{"formula": "Cd2 Co1 Fe1 O6", "sg": "R-3, no. 148", "xc": "r2SCAN+U", "formation energy [eV/atom]": -1.1}
{"formula": "Al1 Be1 O6 Re1", "sg": "P21, no. 4", "xc": "r2SCAN+rVV10", "formation energy [eV/atom]": -2.4}
{"formula": "Fe2VO4F2", "sg": "P42/mnm", "xc": "r2SCAN+U", "calculated least direct gap [eV]": 1.00}
{"formula": "Tb2O2Te (terbium oxytelluride)", "sg": "I4/mmm, no. 139", "xc": "r2SCAN+rVV10", "density [g/cm³]": 8.29, "energy above competing phases [meV/atom]": -157}
{"formula": "CsAu", "sg": "F-43m", "xc": "PBE", "calculated band gap [eV]": 3.0, "lab value": "CsAu (Pm-3m): optical gap = 2.5 eV (strong excitonic absorption threshold, weaker absorption at lower energies, optical absorption)"}
{"formula": "Cr1 Mn1 O4 Tl1", "sg": "Pmmn, no. 59", "xc": "r2SCAN+rVV10", "volume [Å³/atom]": 13}
{"formula": "Ca3 S4 Sr1", "sg": "Cmmm, no. 65", "xc": "HSEsol", "formation energy [eV/atom]": -2.4}
{"formula": "Cl1 Gd1 O3 Ti1", "sg": "C2/m, no. 12", "xc": "r2SCAN", "formation energy [eV/atom]": -3.4}
{"formula": "Ag1 Ba1 Fe1 La1 O5", "sg": "Pmmm, no. 47", "xc": "r2SCAN+U", "density [g/cm³]": 6.79, "energy above competing phases [meV/atom]": 83}
{"formula": "YbMgSn", "sg": "P-62m", "xc": "r2SCAN", "formation energy [eV/atom]": -0.6}
{"formula": "AgF3 (silver trifluoride)", "sg": "P6122, no. 178", "xc": "HSE06", "calculated band gap [eV]": 2.1}
{"formula": "B2 H7 K1", "sg": "Imm2, no. 44", "xc": "DD-r2SCANH", "excess of the least direct gap over the band gap by DD-r2SCANH [eV]": 0.31}